* V2Pt3 (Immm), at 6 GPa: BEEF-vdW DOS near E_F (about ±0.2 eV) 0.873 states/eV per atom
* Ni8AuPdSn2 (No. 156): MACE-MPA-0 (machine-learned potential) formation energy from the elements -0.04 eV/atom
* TiNiAl6 (C2/m), at 2.5 GPa: r²SCAN mean atomic volume 14.5 A^3/atom
* Ti3Ta2NbGe4 (No. 38), ε_biax = +1% in the (001) plane: r²SCAN DOS near E_F (about ±0.2 eV) 0.342 states/eV per atom, strain energy 2.883 meV/atom, average of the two in-plane principal stresses (tension taken as positive) 3.020 GPa
* LaCrC2 (Amm2), at 8 GPa: DFT-LDA m_L (most magnetic element) -0.003 Bohr magnetons
* magnesium indium telluride (No. 40): MACE-MPA-0 (machine-learned potential) formation energy from the elements -0.51 eV/atom
* WCuNi6 (No. 123): HSEsol mean atomic volume 10.8 A^3/atom
* MgZnSnAl2 (No. 107): r²SCAN formation energy from the elements 0.06 eV/atom